tetragonal TiVO4 (100) in P-421m, slab thickness = 9.1 Å by vdW-DF-cx (remark: doubtful) -> density of electronic states g(E) within roughly 0.2 eV on either side of the Fermi level 0.219 states/eV per atom, spin polarization near the Fermi level 98.13 %
trigonal HfWC (11-20) in P3m1, slab thickness = 7.8 Å by DFT (LDA) -> density of electronic states g(E) within roughly 0.2 eV on either side of the Fermi level 0.719 states/eV per atom
WP in P-6m2, (11-20) surface, 4.8 Å film by DFT-PBEsol -> density of electronic states g(E) within roughly 0.2 eV on either side of the Fermi level 0.287 states/eV per atom
MoReS4 in Cc, sheet, 1 layer by DFT (LDA) -> density of electronic states g(E) within roughly 0.2 eV on either side of the Fermi level 0.591 states/eV per atom
tetragonal BaCuCoAs2 (100) in I-4m2, slab thickness = 6.2 Å by DFT-PBE -> density of electronic states g(E) within roughly 0.2 eV on either side of the Fermi level 0.651 states/eV per atom, largest local magnetic moment (spin contribution) 0.010 μB
tetragonal Mn2ZnAl in P4/mmm by DFT-PBEsol -> density of electronic states g(E) within roughly 0.2 eV on either side of the Fermi level 0.686 states/eV per atom, mean magnitude of the group velocity on the Fermi surface 3.673 10⁵ m/s, spin polarization near the Fermi level -47.99 %, largest local magnetic moment (spin contribution) 2.523 μB
cubic Ru2FeSn (110) in Fm-3m, slab thickness = 6.5 Å by DFT (r2SCAN) -> density of electronic states g(E) within roughly 0.2 eV on either side of the Fermi level 0.824 states/eV per atom, spin polarization near the Fermi level 7.17 %, largest local magnetic moment (spin contribution) 3.289 μB
rhombohedral HfZrCN (11-20) in R3m, slab thickness = 6.5 Å by DFT (r2SCAN) (remark: doubtful) -> density of electronic states g(E) within roughly 0.2 eV on either side of the Fermi level 0.449 states/eV per atom